{"formula": "diamond (space group Fd-3m) doped with 3.12 at.% substitutional indium on carbon sites (5.5×10²¹ atoms/cm³)", "case": "periodic neutral impurities, r2SCAN lattice of the undoped host, spin-orbit coupling neglected", "xc": "r2SCAN", "remark": "not checked against measurements; its carriers are neither clearly free nor bound; the valence band edge is ill-defined", "calculated mean energy of the In p level in the gap (above the valence band edge) [eV]": 0.42, "calculated bottom of the In p level in the gap (above the valence band edge) [eV]": 0.04, "calculated top of the In p level in the gap (above the valence band edge) [eV]": 0.85, "filling of the In p level in the gap [%]": 100, "share on In of the In p level in the gap [%]": 28}